DFT results

Calculations on Rh(CH3)F5* → RhF5* + CH3* on Al/Rh-terminated RhAl(110) with harmonic transition-state theory on optB88-vdW//rev-vdW-DF2 (remark: the same calculation in rev-vdW-DF2 missed its lab check on barriers; the barrier may be far too high, as the path may not begin at the reactant's lowest pose; only an estimate, as no saddle converged) yield a log₁₀ of the forward rate constant kf (s⁻¹) at 200 °C of 7.1, a log₁₀ of the forward rate constant kf (s⁻¹) at 300 °C of 8.0, a log₁₀ of the forward rate constant kf (s⁻¹) at 400 °C of 8.6 and a log10 of the reverse reaction rate per site in s⁻¹ at unit coverages and 300 °C of -4.1.

Calculations on a free-standing (100) film of 2 cation layers cut from antipolar orthorhombic (Pbca) ZrO2 (indexed on a 10.1 × 5.3 × 5.1 Å cell, bare) with PBEsol on r2SCAN+rVV10 geometries (remark: not checked against measurements) yield an E_surf (mean of both faces) of 1.57 J/m^2, a relative energy with the bulk monoclinic (P21/c) phase set to zero of 1351.5 meV per cation, a relative energy of the parent bulk polymorph, referenced to bulk monoclinic P21/c of 41.0 meV per cation and a magnitude of the vacuum-level step across the film of 0.00 eV.

Calculations on an O atom (bonded to 3 In and 1 Zn; 2.82 Å from the defect) at an O vacancy holding two H (charge +2; as one H on metal and a hydroxyl; the missing O was bonded to 2 In and 2 Zn; nearest metals In at 2.0 Å, Zn at 2.2 Å, In at 2.4 Å, Zn at 2.7 Å and Zn at 3.1 Å) in amorphous 3:1:1 indium-gallium-zinc oxide with LAK on r2SCAN geometries (remark: such values missed their lab check; a learned potential made the glass) yield a nuclear quadrupole coupling constant C_Q of ¹⁷O of 2.33 MHz.

With harmonic transition-state theory on RPBE//rev-vdW-DF2, we obtain for the elementary step *Rh(CH2CHCH2)(CO)2 + *H → *Rh(CO)2 + *CH3CHCH2 on the Si-terminated RhSi(011) surface (MnP structure, b < a < c) (remark: only an estimate, as no saddle converged) a base-10 logarithm of the per-site forward rate constant in s⁻¹ at 200 °C and unit coverages of 10.5, a base-10 logarithm of the per-site forward rate constant in s⁻¹ at 300 °C and unit coverages of 11.1, a base-10 logarithm of the per-site forward rate constant in s⁻¹ at 400 °C and unit coverages of 11.4 and a log10 of the reverse reaction rate per site in s⁻¹ at unit coverages and 300 °C of 2.6.

Calculations on the gas-phase dissociative electron attachment e⁻ + MoCpCl2 → MoCpCl + Cl⁻ with ωB97M-V//ωB97X-D3(BJ) (remark: not checked against measurements) yield a thermochemical threshold at 0 K of 0.31 eV.

With PBEsol, we obtain for layered hexagonal ZnO alloyed with Mg (8.33% of the cation sublattice), flat layers imposed (fully relaxed Zn44Mg4O48 supercell, one special quasi-random structure) (remark: the same calculation in HSE06 missed its lab check) a calculated electronic band gap (counting any defect levels) of 1.03 eV.

Calculations on HfO2 in the tetragonal P42/nmc phase with 25% cerium substitution on the cation sublattice (fully relaxed Hf24Ce8O64 supercell, one special quasi-random structure) with LDA (remark: the tetragonal cell is distorted, and is tetragonal only on average) yield a pseudocubic lattice parameter, shortest axis of 5.097 Å, an intermediate pseudocubic lattice constant of 5.104 Å and a longest pseudocubic lattice parameter of 5.168 Å.

With transition-state theory on CCSD(T)//PBE0-D3(BJ), we obtain for the gas-phase reaction BiH2(NMe2) → BiH3 + MeN=CH2 (remark: not checked against measurements) a log10 of the high-pressure-limit rate constant in s⁻¹ at 200 °C of -16.4, a log10 of the high-pressure-limit rate constant in s⁻¹ at 300 °C of -11.2 and a log10 of the high-pressure-limit rate constant in s⁻¹ at 400 °C of -7.5.

With harmonic transition-state theory on rev-vdW-DF2, we obtain for the reaction AlH2(acac)* → AlH(acac)* + H* on Al-terminated θ-CuAl2(001) (acac: acetylacetonate) (remark: this method missed its lab check on barriers; the surface itself rearranges) a log₁₀ of the forward rate constant kf (s⁻¹) at 200 °C of 5.9, a log₁₀ of the forward rate constant kf (s⁻¹) at 300 °C of 7.1, a log₁₀ of the forward rate constant kf (s⁻¹) at 400 °C of 8.1 and a log10 of the reverse reaction rate per site in s⁻¹ at unit coverages and 300 °C of 7.8.

With HSE06 ΔSCF on r2SCAN+rVV10 geometries, we obtain for a Si atom (bonded to 3 O and C, and to O of the surface) of intact adsorbed SiPh(OMe)3 on hydroxylated monoclinic HfO2(-111) surface (2.3 terminal OH/nm², 2.3 bridging OH/nm²) (coverage 0.76 × 10¹⁴ cm⁻²) (remark: not checked against measurements) a core-level Si 2p3/2 binding-energy shift (relative to Si bonded to 3 O and C in gaseous SiPh(OMe)3) of 0.10 eV.

Calculations on the aqueous reaction HF + Si(OH)(GeH3)3 → SiF(OH)(GeH3)2 + GeH4 (undissociated molecules at 1 mol/L in pure water, no explicit solvent) with ωB97M-V/SMD//B3LYP-D4 (remark: checked against only a few measurements; the continuum hydrates HF too weakly) yield a G(products) − G(reactants) at 25 °C of -120.1 kJ/mol and an electronic reaction energy of -111.7 kJ/mol.

With ωB97M-V/SMD//B3LYP-D4, we obtain for OH⁻-mediated Si–O bond scission in the SiO2 model cluster Si(OSiH3)(OH)F-OSiH3 in water (extra explicit waters: 3, etchant: 1 M, mechanism: associative) (remark: this method missed its lab check; the change with temperature is unreliable) a Δ‡G at 80 °C (greatest increase from the reactants or any preceding local minimum) of 61.5 kJ/mol and a log10 of the Eyring rate constant per bond (s⁻¹) at 80 °C and 1 M etchant of 3.8.

Calculations on an isolated pair of neutral Ne and In atoms (lowest electronic state found, relative to the separate atoms) with scalar-relativistic PBE0 (remark: not checked against measurements) yield an interaction energy at a separation of 1.1 Å of 55.92 eV, an interaction energy at a separation of 1.2 Å of 35.33 eV, an interaction energy at a separation of 1.3 Å of 22.46 eV, an interaction energy at a separation of 1.4 Å of 14.44 eV, an interaction energy at a separation of 1.5 Å of 9.414 eV and an interaction energy at a separation of 1.6 Å of 6.237 eV.

With rev-vdW-DF2//r2SCAN+rVV10, we obtain for the reaction O-H* + (O)2AlEt* → (O)3Al* + C2H6 (later ligand exchange; following O-H* + AlEt3 → O-AlEt2* + C2H6 and then O-H* + O-AlEt2* → (O)2AlEt* + C2H6; the grafted Al is bonded to two O of the surface) on amorphous SiO2 with 4.1×10¹⁴ OH/cm² (1.45 nm² surface cell) (remark: not checked against measurements; may be largely strain; one patch of a glass that a learned potential made) a reaction energy ΔEr to the isolated products of 0.88 eV.

With r2SCAN+rVV10, we obtain for tetragonal (P42/nmc) HfO2 co-doped with 6.25 at.% In and 6.25 at.% Ta (cation basis) (fully relaxed Hf28In2Ta2O64 supercell, one special quasi-random structure) (remark: not checked against measurements) a pseudocubic lattice parameter, shortest axis of 5.056 Å, an intermediate pseudocubic lattice constant of 5.057 Å and a longest pseudocubic lattice parameter of 5.199 Å.

With PBEsol ΔSCF on r2SCAN geometries, we obtain for an O atom (bonded to 1 Ti at 2.07 Å and 3 Zr at 2.11 to 2.16 Å; 2.0 Å into the amorphous ZrO2 from the electrode's outer plane) in a stack of non-crystalline ZrO2 confined between the (001) faces of two TiN electrodes (remark: atoms' shifts narrowly missed their lab check; one small model of the interface; the stack has a lower, rebuilt form; the shift's zero is unsure by a few tenths of an eV) an O 1s core-electron binding energy shift (ΔCEBE), zeroed at the mean for amorphous ZrO2 lying 3 to 5.5 Å from the metal of 0.27 eV, an initial-state O 1s core-level BE shift (zero at the mean line 3–5.5 Å from the metal in amorphous ZrO2) of 0.38 eV and a final-state screening component of the O 1s XPS shift relative to the mean line 3–5.5 Å into the amorphous ZrO2 from the metal of -0.11 eV.

Calculations on the reactant complex of the gas-phase ligand exchange WOCl4 + Al(C2H5)3 → WO(C2H5)Cl3 + Al(C2H5)2Cl (singlet) with PBE0-D3(BJ)//ωB97X-D3(BJ) (remark: not checked against measurements) yield a ΔH(298 K) relative to separated reactants of -49.2 kJ/mol.

With dielectric-dependent range-separated hybrid r2SCAN, we obtain for Te substituting for Se in free-standing monolayer 1T-PtSe2 a charge state with the lowest formation energy at midgap EF of 0.00 e and a sole stable charge state of 0.00 e.

With HSE06 on r2SCAN+rVV10 geometries, we obtain for ZrO2 in the polar orthorhombic Pca2_1 structure with Ge replacing 6.25% of the cations, the dopants filling adjacent (001) cation planes of the polar phase in turn (Zr30Ge2O64 cell at zero stress, coherent polarization reversal in which polar layers become spacers and vice versa) a calculated electronic band gap (at the transition state) of 5.62 eV.

Calculations on the etch step (*Si)SiH3 + *Ge-H → *Si + *Ge + SiH4(g) (SiH4 leaving, with a neighbour's H; once the site has reacted with 2 H2) on Si0.5Ge0.5(100)-(2×1), with one H on each dimer atom (at the Si that starts bonded to H at 1.48, H at 1.48, H at 1.49 and Si at 2.35 Å, whose 2.35 Å bond breaks, 1.22 nm² cell) with r2SCAN+rVV10 (remark: not checked against measurements; may include the relief of strain in an etched pit; one random arrangement of the alloy) yield a reaction energy (to the adsorbed products, before desorption) of 1.18 eV.

Calculations on wz-Al0.67Sc0.33N alloyed with As at an anion fraction of 4.17% (0 GPa, Al32Sc16N46As2 quasirandom supercell, single configuration, one polar domain) with HSE06 (remark: not checked against measurements) yield a stiffness coefficient C11 of 300 GPa, a stiffness coefficient C12 of 144 GPa, a stiffness coefficient C13 of 117 GPa, a stiffness coefficient C33 of 239 GPa and a stiffness coefficient C44 of 93 GPa.

With rev-vdW-DF2, we obtain for the decomposition CH3CHNC(CH3)NC(CH2)CH3* → CH3C(CH2)NC(CH3)NCCH3* + H* over Ni-terminated δ-Ni2Si(100), indexed with b < a < c a C–H distance in the transition state, breaking bond of 1.75 Å, a magnitude of the imaginary vibrational wavenumber at the saddle point, slab kept rigid of 630 1/cm, a q_Bader(ads) at the TS of -0.81 e and a zero-point energy correction to the forward activation energy of -0.18 eV.

Calculations on the deposition of NiSi2(s) from Ni(CO)4(g) and 2 SiH3N(CH3)2(g), releasing 2 CH3NCH2(g), 4 CO(g) and 4 H2(g) with ωB97M-V with measured sublimation enthalpies and rev-vdW-DF2's formation energy of the solid (remark: this method missed its lab check) yield a ΔH_298K for the reaction of 2.25 eV.

With BEEF-vdW on rev-vdW-DF2 geometries, we obtain for an ordered monolayer of the phosphonic acid C4H11O3P (R-PO(OH)2 → RPO3* + H2, R = butyl) on clean Cu(100) (coverage 3.94 molecules nm⁻², 1 per surface cell) (remark: this kind of calculation missed its lab check; such changes were mostly too negative) a WF shift vs. uncoated substrate of 0.16 eV.